ordered PbS0.2Se0.4Te0.4 (#12) / revTPSS (remark: doubtful) / electron effective mass 0.15 m_e
MgGa2HfO6 (#146) / DFT (PBEsol) / electron effective mass 0.36 m_e